ScB3S6 (P-6c2, #188)
functional: r²SCAN+rVV10
volume: 22.4 Å³/atom

U4Co4GaAl (P2/m)
functional: r²SCAN
volume: 15.6 Å³/atom

Ir2SiO7 (I4_1/a, #88)
functional: r²SCAN+rVV10
volume: 13.4 Å³/atom

Co2Cd4TlLi2NaS8 (P-3m1, #164)
functional: r²SCAN
volume: 22.0 Å³/atom

Cu2PbO4 (P4_2/mmc, #131)
functional: r²SCAN
volume: 15.2 Å³/atom

TaZr2Co2N5 (Cm, #8)
functional: r²SCAN+rVV10
volume: 10.9 Å³/atom

CuRu (Pmma, #51)
functional: r²SCAN
volume: 12.6 Å³/atom

WSc3N5 (P-1, #2)
functional: r²SCAN
volume: 12.1 Å³/atom

Fe3MnB8 (Pm, #6)
functional: r²SCAN
volume: 7.2 Å³/atom

Hg4NaSbTe3 (I-4c2, #120)
functional: r²SCAN+rVV10
volume: 29.6 Å³/atom

BiNi2Mg (Amm2, #38)
functional: r²SCAN+rVV10
volume: 17.2 Å³/atom

ordered W0.5Mo0.5S4 (P1, #1)
functional: r²SCAN+D4
volume: 23.4 Å³/atom

CoSr2TeSe5 (P1, #1)
functional: r²SCAN
volume: 28.0 Å³/atom

In2Ge3 (P-3, #147), no spin
functional: r²SCAN
volume: 24.7 Å³/atom

Tl2TeO6 (Pbcn, #60)
functional: r²SCAN+rVV10
volume: 13.0 Å³/atom

WSeF2 (Cmcm, #63)
functional: r²SCAN+U+rVV10
volume: 19.1 Å³/atom